Simulation summary

Within r2SCAN+rVV10//rev-vdW-DF2, cyclo[CH(SiCl)CHCHCHCH] adsorbed on Si-terminated NbSi2(10-12) (remark: the same calculation in rev-vdW-DF2 missed its lab check) is found to have a formation energy (against HCl(g), SiH4(g), CH4(g) and H2(g)) of 4.48 eV.

Within optB88-vdW//rev-vdW-DF2, atomic P adsorbed on Ru(0001) (remark: the same calculation in rev-vdW-DF2 missed its lab check) is found to have a formation energy (against PH3(g) and H2(g)) of -2.18 eV.

Within RPBE//rev-vdW-DF2, Ir(cyclo[CCH2CH2CHCHCH2CH2CH])(EtCp) adsorbed on Ir(111) (remark: the same calculation in rev-vdW-DF2 missed its lab check) is found to have a formation energy (against Ir(s), CH4(g) and H2(g)) of 17.40 eV.

Within optB88-vdW//rev-vdW-DF2, Ti(cyclo[CCHCHCHCHCH])(C6H6) adsorbed on Si-terminated C54-TiSi2(111) precovered with 15.4 Si per nm² (1.82 nm² surface supercell) (remark: the same calculation in rev-vdW-DF2 missed its lab check on clean surfaces; the surface itself rearranges; the layer rearranges into a lower form than its reference; the layer is metastable) is found to have a formation energy (against Ti(s), CH4(g) and H2(g)) of 9.99 eV.

Within RPBE//rev-vdW-DF2, Al/Ni-terminated NiAl(110) with adsorbed CH3N(C)CH3 (remark: the same calculation in rev-vdW-DF2 missed its lab check) is found to have a formation energy (against CH4(g), NH3(g) and H2(g)) of 4.46 eV.

Within DFT (r2SCAN), F_i in a-InGaZnO4 (site where it relaxes to a fluoride ion in the -1 charge state, F coordinated to Ga (1.88 Å) and In (2.39 Å), Fermi level at the CBM, relative to ½F2) (remark: a learned potential made the glass; not checked against measurements; one site in one model; includes a lasting rearrangement of the glass) is found to have a formation energy (charge -1) of -3.18 eV.

Within DD-PBE0, N_O in amorphous In-Ga-Zn-O (In:Ga:Zn = 2:1:1) (on O site, pre-defect bond distances to Ga/In/In = 1.87/2.05/2.14 Å, E_C − E_F = 0, w.r.t. ½N2 and ½O2) (remark: a learned potential made the glass; not checked against measurements, and a related check on crystals missed; one site in one model) is found to have a formation energy (charge +1) of 6.28 eV and a formation energy (charge -1) of 3.87 eV.

SiI on a NiSi(010) surface terminated by both Ni and Si atoms (indexed with b < a < c) was studied in RPBE//rev-vdW-DF2 (remark: the same calculation in rev-vdW-DF2 missed its lab check), where its formation energy (against SiH4(g), HI(g) and H2(g)) equals -1.45 eV.

Within hybrid DFT (HSE06), nitrogen incorporated in place of oxygen in an amorphous In-Ga-O network (In-to-Ga ratio of 2 to 1) (on O site, pre-defect bond distances to Ga/In/In = 1.85/2.07/2.11 Å, E_C − E_F = 0, w.r.t. ½N2 and ½O2) (remark: a learned potential made the glass; not checked against measurements, and a related check on crystals missed; a single hole may be bound too weakly; one site in one model; may include the glass's own relaxation) is found to have a formation energy (charge 0) of 4.73 eV.

Within RPBE, the Mo adatom on the bcc Mo(211) surface (bulk-truncated surface, enlarged supercell with 165 sites) (remark: not checked against measurements) is found to have a formation energy (against the bulk) of 0.82 eV.

Within r2SCAN+rVV10//rev-vdW-DF2, the CH3N(CH3)CH2C(CH2)O adsorbate on Cu(111) (remark: the same calculation in rev-vdW-DF2 missed its lab check) is found to have a formation energy (against CH4(g), H2O(g), NH3(g) and H2(g)) of 5.14 eV.

Within hybrid DFT (HSE06), interstitial O in amorphous Ga2O3 (at a site where it rests at charge 0 as a peroxide ion, with O bonded to Ga at 1.86 Å, Ga at 2.16 Å, and O bonded to Ga at 1.90 Å, Ga at 2.16 Å, Fermi level at the conduction band minimum, against ½O2) (remark: a learned potential made the glass; not checked against measurements, and a related check on crystals missed; one site in one model) is found to have a formation energy (charge 0) of 0.81 eV and a formation energy (charge -2) of -1.71 eV.

N on O's site in amorphous In-Zn oxide (In:Zn = 2:1) (at an O site originally bonded to In at 2.09 Å, In at 2.22 Å, In at 2.25 Å, Zn at 2.47 Å, Fermi level at the conduction band minimum, against ½N2 and ½O2) was studied in hybrid DFT (HSE06) (remark: a learned potential made the glass; not checked against measurements, and a related check on crystals missed; one site in one model), where its formation energy (charge +1) equals 3.64 eV.

Within rev-vdW-DF2, Co(CH2CHCH) on Si-terminated CoSi2(111) (remark: this method missed its lab check) is found to have a formation energy (against Co(s), CH4(g) and H2(g)) of 2.47 eV.

Cl interstitial in amorphous In-Ga-O (In:Ga = 1:1) (at a site where it relaxes in charge state -1 to a chloride ion with Cl–In bond lengths of 2.59, 2.85 and 2.97 Å, Fermi level at the CBM, relative to ½Cl2) was studied in HISS (remark: a learned potential made the glass; not checked against measurements; one site in one model), where its formation energy (charge -1) equals -1.37 eV.

CHOH* on Si-terminated t-WSi2(112) was studied in optB88-vdW//rev-vdW-DF2 (remark: the same calculation in rev-vdW-DF2 missed its lab check; the surface itself rearranges), where its formation energy (against CH4(g), H2O(g) and H2(g)) equals 1.28 eV.